Simulation summary

## PbB<sub>4</sub>O<sub>7</sub> (#31), boron-site germanium, Wyckoff site 4b, x = 0.12, y = 0.67, z = 0.49, growth conditions minimizing the defect formation energy
r2SCAN with HSE06 band edges results
remark: further charges may be stable
defect formation energy with E<sub>F</sub> halfway between the VBM and CBM: 1.72 eV

## Ba2OTe (P4/nmm), F on Te's site, in the growth that favours it most
r2SCAN+rVV10 with HSE06 band edges results
defect formation energy with E<sub>F</sub> halfway between the VBM and CBM: -0.07 eV

## beta-WLa<sub>2</sub>O<sub>6</sub>, lanthanum-on-tungsten antisite, Wyck. 4a, frac. coords. 0.04 0.38 0.13, most defect-favoring growth limit
r2SCAN with HSE06 band edges results
defect formation energy with E<sub>F</sub> halfway between the VBM and CBM: 2.56 eV

## RbHfF5 (Cmce), Sc on Hf's site, in the growth that favours it most
r2SCAN with HSE06 band edges results
defect formation energy with E<sub>F</sub> halfway between the VBM and CBM: -0.92 eV

## HfBa<sub>2</sub>O<sub>4</sub> (#139), hafnium-site aluminum, under the most favorable growth conditions for the defect
r2SCAN with HSE06 band edges results
remark: further charges may be stable
defect formation energy with E<sub>F</sub> halfway between the VBM and CBM: 0.03 eV

## NbBaSbO<sub>6</sub> (#163), barium-site europium, under the most favorable growth conditions for the defect
r2SCAN with HSE06 band edges results
defect formation energy with E<sub>F</sub> halfway between the VBM and CBM: 0.24 eV

## sinoite (Si<sub>2</sub>ON<sub>2</sub>), silicon-site niobium, under the most favorable growth conditions for the defect
r2SCAN with HSE06 band edges results
defect formation energy with E<sub>F</sub> halfway between the VBM and CBM: 2.88 eV

## Ti<sub>3</sub>ZrPb<sub>4</sub>O<sub>12</sub> (#107), zirconium-site chromium, under the most favorable growth conditions for the defect
r2SCAN with HSE06 band edges results
defect formation energy with E<sub>F</sub> halfway between the VBM and CBM: -0.08 eV

## Nb<sub>2</sub>O<sub>14</sub>S<sub>3</sub> (#33), niobium-site tungsten, Wyck. 4a, frac. coords. 0.06 0.12 0, most defect-favoring growth limit
r2SCAN with HSE06 band edges results
defect formation energy with E<sub>F</sub> halfway between the VBM and CBM: -0.08 eV

## Mo<sub>4</sub>BiCs<sub>5</sub>O<sub>16</sub> (#15), bismuth-site tin, under the most favorable growth conditions for the defect
r2SCAN with HSE06 band edges results
defect formation energy with E<sub>F</sub> halfway between the VBM and CBM: -0.11 eV

## Li2TaNbO6 (R3), Ta on Nb's site, in the growth that favours it most
r2SCAN with HSE06 band edges results
remark: further charges may be stable
defect formation energy with E<sub>F</sub> halfway between the VBM and CBM: -0.04 eV

## BaZrB<sub>2</sub>O<sub>6</sub> (#148), zirconium-site aluminum, under the most favorable growth conditions for the defect
r2SCAN with HSE06 band edges results
remark: further charges may be stable
defect formation energy with E<sub>F</sub> halfway between the VBM and CBM: 0.04 eV

## La<sub>3</sub>ONS<sub>2</sub> (#12), sulfur-on-nitrogen antisite, under the most favorable growth conditions for the defect
r2SCAN with HSE06 band edges results
remark: further charges may be stable
defect formation energy with E<sub>F</sub> halfway between the VBM and CBM: 0.16 eV

## Sn<sub>2</sub>CaF<sub>6</sub> (#2), calcium-site holmium, under the most favorable growth conditions for the defect
r2SCAN+rVV10 with HSE06 band edges results
defect formation energy with E<sub>F</sub> halfway between the VBM and CBM: 0.34 eV

## Hf<sub>2</sub>ON<sub>2</sub> (#1), nitrogen-site sulfur, Wyck. 1a, frac. coords. 0.98 0.2 0.92, most defect-favoring growth limit
r2SCAN with HSE06 band edges results
defect formation energy with E<sub>F</sub> halfway between the VBM and CBM: 1.73 eV

## Mg<sub>2</sub>Ge<sub>3</sub>O<sub>8</sub> (#12), germanium-site aluminum, Wyck. 2a, frac. coords. 0 0 0, most defect-favoring growth limit
r2SCAN with HSE06 band edges results
remark: further charges may be stable
defect formation energy with E<sub>F</sub> halfway between the VBM and CBM: 0.58 eV

## ordered In<sub>0.125</sub>Al<sub>0.875</sub>N (#8), aluminum-on-indium antisite, chemical potential limit: equilibrium with host decomposition phases
r2SCAN with HSE06 band edges results
remark: Its formation energy is below zero at every Fermi level, so either the crystal takes up this defect in bulk, or a competing phase that would limit it isn't listed
defect formation energy with E<sub>F</sub> halfway between the VBM and CBM: -0.76 eV

## Ba3Sb2O (Pbam), Cl on O's site, in the growth that favours it most
r2SCAN+rVV10 with HSE06 band edges results
remark: further charges may be stable
defect formation energy with E<sub>F</sub> halfway between the VBM and CBM: 0.12 eV

## Ba2SrTeO6 (R-3), Ba on Sr's site, in the growth that favours it most
r2SCAN with HSE06 band edges results
remark: further charges may be stable
defect formation energy with E<sub>F</sub> halfway between the VBM and CBM: 0.43 eV

## WZnO<sub>3</sub>F<sub>2</sub> (#63), oxygen-site chlorine, at (0, 0.16, 0.11), Wyckoff 8f, defect E<sub>form</sub> minimized over allowed chemical potentials
r2SCAN with HSE06 band edges results
defect formation energy with E<sub>F</sub> halfway between the VBM and CBM: 0.08 eV

## LiNaB<sub>2</sub>N<sub>2</sub>H<sub>10</sub> (#2), nitrogen-site phosphorus, Wyckoff position 2i (0.11, 0.76, 0.14), chemical potentials set by the decomposition products
r2SCAN with HSE06 band edges results
defect formation energy with E<sub>F</sub> halfway between the VBM and CBM: 0.48 eV

## cotunnite HfO<sub>2</sub>, hafnium-site aluminum, under the most favorable growth conditions for the defect
r2SCAN with HSE06 band edges results
defect formation energy with E<sub>F</sub> halfway between the VBM and CBM: 1.54 eV

## InBa<sub>2</sub>O<sub>3</sub>F (#129), barium-on-indium antisite, under the most favorable growth conditions for the defect
r2SCAN with HSE06 band edges results
remark: further charges may be stable
defect formation energy with E<sub>F</sub> halfway between the VBM and CBM: 1.58 eV

## Ti<sub>3</sub>Y<sub>4</sub>GeO<sub>14</sub> (#166), titanium-site vanadium, under the most favorable growth conditions for the defect
r2SCAN with HSE06 band edges results
defect formation energy with E<sub>F</sub> halfway between the VBM and CBM: 0.25 eV